crystal & system & method & remark & result \\
\hline
monoclinic HfO$_2$(010) sandwiched between Pt(111) electrodes & O atom (bonded to 4 Hf at 2.08 to 2.30 Å; 3.8 Å from the defect's centre; 4.1 Å into the monoclinic HfO2(010) from the electrode's outer plane) at interstitial N (1.2 Å outside the electrode's outer plane) in a stack & LAK ΔSCF on r2SCAN geometries & atoms' shifts narrowly missed their lab check; one small model of the interface; the oxide's binding energies are probably too high & O 1s core-electron binding energy (CEBE) from the Fermi level, with one-line calibration to experiment 530.35 eV \\
a-In-Zn-O (cation ratio In:Zn = 1:5) & O atom (bonded to 4 Zn; 3.55 Å from the defect) at an O vacancy (charge 0; the missing O was bonded to 2 In and 2 Zn; nearest metals In at 1.7 Å, Zn at 1.9 Å, Zn at 2.1 Å, In at 2.9 Å and Zn at 3.2 Å) & HSE06 on r2SCAN geometries & such values missed their lab check; a learned potential made the glass; it may ionize in a larger cell & ¹⁷O C_Q -2.89 MHz \\
amorphous mixed oxide of indium, gallium and zinc in the atomic proportions 2:3:1 & In atom (bonded to 5 O; to 6 O without the defect; 2.35 Å from the defect) at an O vacancy holding one H (charge -1; as H on metal; the missing O was bonded to 3 In and 1 Ga; nearest metals Ga at 2.0 Å, In at 2.3 Å, In at 2.3 Å, In at 2.4 Å and Ga at 2.8 Å) & HSE06 on r2SCAN geometries & such values missed their lab check, which had only other elements; a learned potential made the glass; it may ionize in a larger cell; metals trap two of the electrons, and in HSE06 such forms are almost never as stable as charge +1; includes a lasting rearrangement of the glass & ¹¹⁵In quadrupolar coupling constant C_Q -339 MHz \\
bare GaN(10-10) & ordered monolayer of the phosphonic acid C18H39O3P (R-PO(OH)2 → RPO3H* + H*, R = octadecyl, H* on a surface anion), 2.43 molecules per nm², 2 per cell & optB88-vdW on rev-vdW-DF2 geometries & not checked against measurements; protons moved, so the layer isn't quite the equation's product & grafting energy per molecule from the vapour onto the ungrafted surface (favourable when negative) -7.16 eV \\
β-Si3N4(0001) with 6.0 NH2 and 6.0 NH per nm² & Si atom (in a molecule with no bond to the surface; bonded to 3 O and C) of intact adsorbed Si(nPr)(OMe)3, coverage 0.67 per nm² & PBEsol ΔSCF on r2SCAN+rVV10 geometries & its lab check passed, but had no case like this & Si 2p3/2 binding energy (referenced to the vacuum level of the adsorbate-free surface, calibrated to one measured line) 106.51 eV; Si 2p3/2 core-level shift with respect to the substrate line 1.96 eV \\
pristine TiN(100) & surface N atom (bonded to 5 Ti, and to Al of the adsorbate; 0.1 Å below the adsorbate-free surface's top heavy atom) beside the adsorbed product of the step AlMe2* → AlMe* + Me* (earlier: AlMe3 monomer dissociates at its bond to Me), coverage 0.86 per nm² & r2SCAN ΔSCF on r2SCAN+rVV10 geometries & its lab check passed, but had no case like this; the program warned about the relaxation's electronic state; the product may have lower forms & N 1s core-level binding energy (CLBE, Fermi-level reference, aligned to one measured peak) 397.12 eV; N 1s core-level shift with respect to the substrate line -0.10 eV; initial-state contribution to the substrate-referenced nitrogen 1s binding-energy shift -0.12 eV; final-state contribution to the N 1s core-level shift relative to the substrate peak 0.02 eV \\
CCO adsorbed on the Al/Ru-terminated RuAl(110) surface & - & RPBE//rev-vdW-DF2 & the same calculation in rev-vdW-DF2 missed its lab check & E$_f$ [CH$_4$(g)/H$_2$O(g)/H$_2$(g) reference] 3.49 eV \\
amorphous In2O3 & O atom (bonded to 3 In; to 4 In without the defect; 3.25 Å from the defect) at interstitial H (charge +1; as a hydroxyl; nearest metals In at 2.5 Å, In at 2.6 Å, In at 2.7 Å, In at 2.8 Å and In at 3.0 Å) & r²SCAN & such values missed their lab check; a learned potential made the glass & ¹⁷O C_Q 2.70 MHz; EFG tensor asymmetry 0.54 \\
substitutional B on a threefold-coordinated C site with three Si neighbors near the 4H-SiC/SiO$_2$ interface (polar faces) & 1.0 Å into the 4H-SiC from interface 2, the C face, (000-1), of 4H-SiC against SiO2 & HSE & one site in one model & net spin moment of the cell at charge -1 1 μ_B; d$_{min}$ of the B atom (bond to Si, q = -1) 1.897 Å; intrinsic atomic orbital (IAO) partial charge of B in charge state -1 -0.94 e; highest Hirshfeld atomic spin density, on B, q = -1 0.49 μ_B \\
amorphous mixed oxide of indium, gallium and zinc in the atomic proportions 1:3:2 & Zn atom (with a share of the trapped electrons; neighbours O at 1.96, 2.02 and 2.10 Å; nearest metal Zn at 2.48 Å; 1.66 Å from the defect) at an O vacancy with one H 2.6 Å away (charge -1; as H on metal; the missing O was bonded to 1 Ga and 3 Zn; the metals nearest to the vacant site are Ga at 1.5 Å, Zn at 1.7 Å, Zn at 1.8 Å, Zn at 3.0 Å and Ga at 3.3 Å) & r²SCAN & such values missed their lab check; a learned potential made the glass; metals trap two of the electrons, and in HSE06 such forms are almost never as stable as charge +1; the sign means little, as η is near 1 & zinc-67 quadrupolar coupling C_Q 15.5 MHz; EFG tensor asymmetry 0.93 \\
O$_3$ on bare (unpassivated) zincblende ZnS(110) & coverage 0.82 per nm², intact & r2SCAN+rVV10 & this method missed its lab check; at best metastable, as a reacted form is lower in r2SCAN+rVV10 & E$_{ads}$ (negative for stable adsorption) -0.95 eV \\
monoclinic Ga$_2$O$_3$ & Ti$_{Ga}$ center, charge 0, spin 1/2, on the Ga site with 6 O at a mean 2.00 Å, about Cs symmetry, nucleus: Ga with 4 O at 1.83 to 1.86 Å, 3.45 Å from the atom with the most spin, mean of 2 alike & HSE & rough, as it's sensitive to the k-mesh; the isotropic part lacks core polarization & isotropic hyperfine parameter a(⁶⁹Ga) 8.66 MHz; ⁶⁹Ga anisotropic hyperfine parameter b (A∥ = a + 2b) 0.58 MHz \\
F⁻-mediated splitting of SiF$_3$-N(CH$_3$)$_2$ (SiCN model cluster) at its Si–N bond under aqueous conditions & 3 further explicit waters, etchant at 1 mol/L, associative path & LC-ωPBE-D3(BJ)/SMD//B3LYP-D4 & this method missed its lab check & relative Gibbs energy of the pre-reactive complex (25 °C, separated reactants as zero) 42.6 kJ/mol; Gibbs free energy of the first intermediate (adduct) relative to the separated reactants at 25 °C -4.5 kJ/mol; relative Gibbs energy of the adduct INT2 (25 °C, separated reactants as zero) 21.1 kJ/mol; Gibbs energy ΔG at 25 °C of the third intermediate (an adduct) referenced to infinitely separated reactants -71.6 kJ/mol; free energy of the Si–N bond-breaking transition state TS4 relative to the isolated reactants at 25 °C -31.2 kJ/mol; free energy of the product complex with respect to the isolated reactants at 25 °C -76.7 kJ/mol \\
gas-phase dissociative electron attachment e⁻ + BMe2(CH2SiMe3) → BMe(CH2SiMe3) + CH3⁻ & - & PBE0-D3(BJ)//ωB97X-D3(BJ) & not checked against measurements & reaction threshold energy from thermochemistry at 0 K 4.34 eV \\
the reaction AlH(CH3)* → Al(CH3)* + H* on Al-terminated NiAl(100) & - & harmonic transition-state theory on RPBE//rev-vdW-DF2 & - & log10 of the forward rate coefficient in s⁻¹ at 200 °C 9.9; log10 of the forward rate coefficient in s⁻¹ at 300 °C 10.5; log10 of the forward rate coefficient in s⁻¹ at 400 °C 10.9; log10 of the reverse rate coefficient in s⁻¹ per surface site at 300 °C, for unit coverages of the reacting species 7.2 \\
stibnite Sb$_2$S$_3$ & B$_{Sb}$ center, on the 4c site with 6 S neighbours at a mean 2.84 Å, with the pure elements as reservoirs & HSE & not checked against measurements & midgap formation energy 0.30 eV; lowest-formation-energy charge state at midgap 0.00 e; formation energy at the VBM for charge state 0 0.30 eV \\